Computed values

BEEF-vdW run on Rh4AuMg3 [I4/mmm] finished: DOS within ~0.4 eV of EF = 0.769 states/eV per atom
GAM run on Ba2CuNi3P8 [P-4m2], -3.6% strain applied along the [110] axis finished: DOS within ~0.4 eV of EF = 0.324 states/eV per atom, energy relative to the unstrained structure = 8.331 meV per atom, uniaxial normal stress (compression negative) = -4.105 GPa
HSE06 run on La4CuPdSn8 [Cm] finished: DOS within ~0.4 eV of EF = 0.314 states/eV per atom
r2SCAN+D3(BJ) run on Y3Sc2SiTe5 [C2/m], +1.6% biaxial strain in the (010) plane, other dimensions held finished: DOS within ~0.4 eV of EF = 0.312 states/eV per atom, energy relative to the unstrained structure = 6.639 meV per atom, mean in-plane stress σ∥ (positive = tensile) = 2.167 GPa
HSEsol run on Sc3ZrRu4 [C2/m] finished: DOS within ~0.4 eV of EF = 0.466 states/eV per atom
HSE06 run on Mo4Ru6CoNi [Cm] finished: DOS within ~0.4 eV of EF = 0.726 states/eV per atom
r2SCAN run on CaLa3Ni2Si2 [P1] finished: DOS within ~0.4 eV of EF = 0.673 states/eV per atom
r2SCAN run on CaCoIn [Pnma], at 1 GPa finished: DOS within ~0.4 eV of EF = 0.962 states/eV per atom
r2SCAN run on Cu2C3S3 [P-1], under 9 GPa finished: DOS within ~0.4 eV of EF = 0.265 states/eV per atom
BEEF-vdW run on HfTa2Pt2S10 [C2/m], +1.5% equibiaxial strain in (001) finished: DOS within ~0.4 eV of EF = 0.314 states/eV per atom
r2SCAN run on B7N5P2 [R3m] finished: DOS within ~0.4 eV of EF = 0.047 states/eV per atom
LDA run on InAl7N2Sb6 [Pmm2] finished: DOS within ~0.4 eV of EF = 0.281 states/eV per atom
LDA run on HfZr2TaTe8 [C2/m] finished: DOS within ~0.4 eV of EF = 0.452 states/eV per atom
OFR2 run on C20H20AsF6O4S12 [P-1] finished: DOS within ~0.4 eV of EF = 0.073 states/eV per atom
PBEsol run on ReMo3S2Se4Te2 [P3m1] finished: DOS within ~0.4 eV of EF = 0.238 states/eV per atom
PBEsol run on VMo5ZrN7 [R3m] finished: DOS within ~0.4 eV of EF = 0.622 states/eV per atom, spin polarisation of the electronic states near the Fermi level = 1.43 %, largest local spin magnetic moment μ_spin = 0.235 Bohr magnetons